{"compound": "H-passivated Ge(001)-(2×1)", "system": "reaction Ga(CH3)3(g) + H* → Ga(CH3)2* + CH4(g) (exchange with a surface group; the two bonds swap partners) at a surface Ge atom, surface cell area 2.56 nm²", "method": "r2SCAN+rVV10", "remark": "not checked against measurements", "activation barrier (from the adsorbed state) [eV]": 0.85, "transition-state energy (relative to the separated reactants) [eV]": 0.38, "reverse barrier (from the adsorbed products) [eV]": 1.71, "overall barrier (largest rise from any state to a later one, desorption included) [eV]": 0.85}
{"compound": "α-quartz SiO2(10-10) with 7.6 vicinal silanols per nm²", "system": "etch step (*O)SiF3 + HF(g) + HF(g) → *OH + HF(g) + SiF4(g) (HF breaking the last Si-O back bond, with a second HF as the proton's relay; once the site has reacted with 2 HF), 1.31 nm² supercell", "method": "r2SCAN+rVV10", "remark": "this method missed its lab check on barriers; a higher saddle may lie on the way; the saddle covers only a later part of the step", "activation barrier (from the adsorbed state) [eV]": 1.52, "transition-state energy (relative to the separated reactants) [eV]": 0.28}